r2SCAN+rVV10 run on C₁₂H₁₀CuIN₄ (No. 2) finished: average volume per atom = 11.1 Å³ per atom
r2SCAN+rVV10 run on Ca₃BN₂I₃ (No. 155) finished: average volume per atom = 27.3 Å³ per atom
r2SCAN meta-GGA run on Y₄InGa₁₂ (No. 229) finished: average volume per atom = 19.7 Å³ per atom
r2SCAN meta-GGA run on YTiRu₂ (No. 123) finished: average volume per atom = 16.8 Å³ per atom
r2SCAN+rVV10 run on NiSeCl (No. 59) finished: average volume per atom = 19.2 Å³ per atom
r2SCAN meta-GGA run on TaNb₂Sn (No. 131) finished: average volume per atom = 18.6 Å³ per atom
r2SCAN meta-GGA run on LaIr₂Si (No. 63) finished: average volume per atom = 19.0 Å³ per atom
r2SCAN meta-GGA run on Y₂Rh₅Al₂Sn (No. 127) finished: average volume per atom = 17.0 Å³ per atom
r2SCAN meta-GGA run on La₂ScP₃ (No. 164) finished: average volume per atom = 24.7 Å³ per atom
r2SCAN meta-GGA run on Li4ZnN3H3 (Imm2) finished: average volume per atom = 8.0 Å³ per atom
r2SCAN+U+rVV10 run on TlMgFeCl5 (C2/c) finished: average volume per atom = 25.6 Å³ per atom
r2SCAN meta-GGA run on Mn₁₂Zn₄CN₃ (No. 123) finished: average volume per atom = 12.4 Å³ per atom